Computed values

Compound & Space group & System & Theory & Remark & Result \\
\hline
Ag2F6Hf & P-62m & neutral vacant F site, Wyckoff site 3g, x = 0.66, y = 0, z = 0.5, fluorine-rich environment & r2SCAN & - & unrelaxed formation energy 5.68 eV; change of net moment 0.9 μB \\
Ba2CaTe3(10-10) surface & P-3m1 & top layer BaTe, then CaTe & r2SCAN+rVV10 & - & surface energy 0.81 J/m2 \\
BaAl4S7 & Pmn21 & S on Al's site, site 4b at 0.25 0.18 0.42 & r2SCAN with HSE06 band edges & further charges may be stable & transition level above valence band (+3/+2) 0.51 eV; transition level below conduction band (+3/+2) 3.64 eV; transition level above valence band (+2/+1) 0.53 eV; transition level below conduction band (+2/+1) 3.62 eV; transition level above valence band (+1/0) 1.06 eV; transition level below conduction band (+1/0) 3.09 eV \\
Cd2GeP4Si & I-4 & Li dopant on a Cd site, 2c site at fractional coordinates (0, 0.5, 0.25), growth optimized for forming this defect & r2SCAN with HSE06 band edges & - & formation energy with Fermi level at valence band top (charge +1) 1.66 eV; formation energy with Fermi level at valence band top (charge 0) 1.16 eV; formation energy with Fermi level at valence band top (charge -1) 1.19 eV \\
LaTa3O9 & C2/m & (001) surface, ending in La2O3 over 6 O, from the bulk band edges & r2SCAN & - & ionization energy 4.70 eV \\
Mg2HgCdS4 & I-42m & Hg vacancy & r2SCAN with HSE06 band edges & further charges may be stable & zero phonon line (electron capture at charge -1) 1.05 eV; relaxation energy (electron capture at charge -1) 0.60 eV; mean phonon energy (electron capture at charge -1) 29 meV; lower bound on the Huang Rhys factor (electron capture at charge -1) 20.6; classical barrier to nonradiative capture (electron capture at charge -1) 0.09 eV; emission peak if radiative (electron capture at charge -1) 0.45 eV \\
AlO3Sc perovskite & Pnma & vacant Sc site, at the chemical potential limit most favorable to the defect & r2SCAN with HSE06 band edges & - & formation energy with Fermi level in mid gap 0.16 eV \\
V0.762Ti0.238Te2 & C2/m & random solid solution & r2SCAN+rVV10 & - & mixing energy -3.9 meV/atom; interaction parameter -0.065 eV per shared site; net spin moment 0.37 μB/atom; density 6.44 g/cm³; volume above Vegard's law 0.1 % \\
Li4Ca2MgSi2N6 & C2/m & (11-1) surface, ending in Li over LiCaN & r2SCAN & - & surface energy 1.16 J/m2 \\
Cl6DyNa3 & P21/c & Cl self-interstitial & r2SCAN+rVV10 with HSE06 band edges & further charges may be stable; 4f levels left out & transition level above valence band (+1/-1) 1.76 eV; transition level below conduction band (+1/-1) 5.00 eV \\
Li5NbO5 & C2/m & O vacancy, site 4i at 0.16 0 0.82, in the growth that favours it most & r2SCAN with HSE06 band edges & further charges may be stable & formation energy with Fermi level in mid gap -1.79 eV \\
AlTaO4 & C2/m & self-trapped electron & r2SCAN & - & trapping energy 0.38 eV; level below conduction band 1.28 eV; distortion energy 0.90 eV; hopping barrier 0.12 eV \\
O6SbScTi & P-31c & Ti-on-Sc antisite defect & HSE06 & - & transition level above valence band (+1/0) 3.10 eV; transition level below conduction band (+1/0) 1.33 eV \\
4H-CSi & - & C–vacancy defect pair (C_Si–Va_Si) & r2SCAN & C_Si–v_Si can rearrange into a lower defect & transition level above valence band (0/-1) 1.02 eV; transition level above valence band (-1/-2) 2.00 eV; transition level above valence band (-2/-3) 2.40 eV \\
Tl2PtI4Br2 & C2/m & - & r2SCAN+rVV10 & - & volume 33.7 Å³/atom \\
polar orthorhombic O2Zr & - & Ag dopant on a Zr site & r2SCAN with HSE06 band edges & - & emission width at 300 K (hole capture at charge -3) 0.60 eV \\
Bi2CaO6Pd(01-12) surface & R3 & top layer O, then O and 2 Bi, from the bulk band edges & HSE06 & - & electron affinity 3.07 eV \\
GaHo3S6(1 1 0) surface & Cmc21 & top layer S, then Ho, S and S & r2SCAN & - & surface energy 0.65 J/m2 \\
Cd2TeSe & I-42d & Se on Cd's site & r2SCAN+rVV10 with HSE06 band edges & further charges may be stable & unpaired electrons (charge +2) 0.00; unpaired electrons (charge +1) 1; unpaired electrons (charge 0) 0.00; unpaired electrons (charge -2) 0.00 \\
AgAlSe4Si & I-4 & interstitial H atom & r2SCAN+rVV10 with HSE06 band edges & - & transition level above valence band (+1/-1) 1.47 eV; transition level below conduction band (+1/-1) 1.47 eV \\
AlF3 & Cmcm & Be dopant on an Al site, at (0, 0, 0), Wyckoff 4a & DD-RSH-CAM & further charges may be stable & transition level above valence band (0/-1) 5.85 eV; transition level below conduction band (0/-1) 9.79 eV \\
Cd0.639Pb0.361Se & P63mc & random solid solution & r2SCAN+rVV10 & The cell didn't keep the structure that is given, since its atoms moved up to 1.8 Å from their sites, so its values are those of a distorted form & mixing energy 44.3 meV/atom; interaction parameter 0.384 eV per shared site; density 6.30 g/cm³; volume above Vegard's law -4.1 % \\
Fe2Mo Laves phase(10-11) surface & - & top layer Mo, then MoFe & r2SCAN & - & work function 4.26 eV \\
stannite CdCu2S4Sn(0 0 1) surface & I-42m & top layer half a plane of Cu, then 2 S, from the bulk band edges & HSE06 & - & ionization energy 5.52 eV \\